Simulation summary

Within ωB97M-V//ωB97X-D3(BJ), the gas-phase dissociation HfH3(SH)⁻ → HfH3 + SH⁻ (remark: not checked against measurements) is found to have a dissociation energy (T = 0 K) of 2.82 eV. Within ωB97M-V//ωB97X-D3(BJ), the gas-phase reaction BO2⁻ → BO + O⁻ (remark: not checked against measurements) is found to have a dissociation energy (T = 0 K) of 8.57 eV.